Calculated properties

According to rev-vdW-DF2, the band of the antisymmetric deformation of CH3 bonded to Si (6 modes per cell) at the reacting site before the step O-SiMe3* + BCl3 → O-BCl2* + SiMe3Cl (earlier: SiMe3(NMe2) binds at O-H and loses NMe2 as HNMe2) on α-cristobalite SiO2(101) with 4.9 single silanols per nm² (1.6 nm² cell) (remark: not checked against measurements) has an IR band intensity per simulation cell (electric field along the surface normal) of 9.5 km/mol.